Computed values

* WBSe3 in P3m1, no. 156, temperature: 300: r2SCAN+rVV10 r2SCAN-BTE phonon thermal conductivity at 300 K, maximised over all directions 75.84 W/mK, average LTC at 300 K excluding isotope scattering, from r2SCAN Boltzmann transport calculations 74.27 W/mK, proportion of heat-carrying phonon scattering due to four-phonon interactions in an r2SCAN BTE calculation at 300 K 2.8 %, Λ50 at 300 K (phonon BTE, r2SCAN) 158.2 nm, lattice thermal conductivity along the a axis at 300 K from the Boltzmann transport equation with r2SCAN 75.84 W/mK, lattice thermal conductivity along the b axis at 300 K (BTE, r2SCAN) 75.84 W/mK
* CoNi3Si8 in Pm-3m, spin-orbit: if heavy: r2SCAN meta-GGA lowest principal value of ρe-ph at 300 K from r2SCAN with any correction for spin-orbit interaction 7.87 uOhm cm, maximum-to-minimum directional resistivity ratio from r2SCAN with any spin-orbit coupling correction 1.00, r2SCAN Ziman electron-phonon resistivity at 77 K, SOC-corrected where applicable 0.75 uOhm cm, relative increase in electron-phonon resistivity with temperature at 300 K in r²SCAN (spin-orbit correction included, if any) 0.417 % per K, Drude transport lifetime τtr at T = 300 K 27.5 fs, r2SCAN plasma frequency 4.76 eV
* NaAgGaAlO4 in P21: r2SCAN+rVV10 bulk modulus B0 101 GPa
* As2Te2Se in P2_1, no. 4, temperature: 600, bands: hse06, carriers: electrons, doping: 19: perturbation theory (r2SCAN) ion-clamped dielectric constant passed to AMSET 13.3